Computed values

## ordered AlAs0.5Sb0.5 (space group P-4m2), -1% strain applied along the [110] axis
PET-MAD-S 1.6 (machine-learned potential) results
lowest optical phonon at the zone centre (negative if imaginary): 82.35 cm⁻¹

## MgCd3Zn2S6 (space group P3m1)
PET-MAD-S 1.6 (machine-learned potential) results
lowest optical phonon at the zone centre (negative if imaginary): 28.39 cm⁻¹

## CsCl-type CoAl, +3% strain applied along the [111] axis
PBE results
lowest optical phonon at the zone centre (negative if imaginary): 293.7 cm⁻¹

## MgZn5S6 (space group R3)
MACE-MPA-0 (machine-learned potential) results
lowest optical phonon at the zone centre (negative if imaginary): 72.29 cm⁻¹

## ordered Mg2Si0.5Ge0.5 (space group R-3m), under biaxial strain of +1.6% in the (0001) plane, other dimensions fixed
PET-MAD-S 1.6 (machine-learned potential) results
lowest optical phonon at the zone centre (negative if imaginary): 110.5 cm⁻¹

## AuAg2 (space group P-3m1)
PET-OMAD-S (machine-learned potential) results
lowest optical phonon at the zone centre (negative if imaginary): 58.99 cm⁻¹

## BaTiO3 (space group Amm2), +1.5% biaxial strain in the (010) plane, other dimensions held
PBEsol results
lowest optical phonon at the zone centre (negative if imaginary): -166.9 cm⁻¹
mean electronic relative permittivity: 5.937
long-wavelength refractive index (mean over directions): 2.437
lab value: unstrained BaTiO3 (P4mm): electronic permittivity 5.4; unstrained BaTiO3 (orthorhombic, Amm2): refractive index 2.395 (at 589 nm, least principal value)

## ZrSnTe (space group P4/nmm), with the lattice vectors of ZrGeTe
PBE results
lowest optical phonon at the zone centre (negative if imaginary): 91.49 cm⁻¹

## TiCr3O6 (space group R3)
PBEsol results
lowest optical phonon at the zone centre (negative if imaginary): 194.0 cm⁻¹

## CaZrO3 (space group P4mm)
SevenNet-l3i5 (machine-learned potential) results
lowest optical phonon at the zone centre (negative if imaginary): 85.35 cm⁻¹

## HgZn5S3Se3 (space group P3m1)
MACE-MPA-0 (machine-learned potential) results
lowest optical phonon at the zone centre (negative if imaginary): 26.98 cm⁻¹

## Na3ZrF8 (space group Cmcm)
SevenNet-l3i5+D3(BJ) (machine-learned potential) results
lowest optical phonon at the zone centre (negative if imaginary): 25.88 cm⁻¹

## SnGeSi4 (space group P3m1), -1.5% strain applied along the [1-100] axis
PBE results
lowest optical phonon at the zone centre (negative if imaginary): 59.25 cm⁻¹

## TaP (space group I41md), -2.4% axial strain along [100] at fixed cross-section
PET-OMAD-S (machine-learned potential) results
lowest optical phonon at the zone centre (negative if imaginary): 137.4 cm⁻¹

## ordered GaP0.5As0.5 (space group P3m1)
PET-OMAD-S (machine-learned potential) results
lowest optical phonon at the zone centre (negative if imaginary): 59.16 cm⁻¹

## 4H-SiC (space group P63mc), at 7.5 GPa
GFN1-xTB (tight binding) results
lowest optical phonon at the zone centre (negative if imaginary): 168.0 cm⁻¹